DFT results

With DFT-r2SCAN, we obtain for Hg3AsS4Br (P63mc) a percent change of axes for 1 percent of volume (a) of 0.07 and a percent change of axes for 1 percent of volume (c) of 0.85.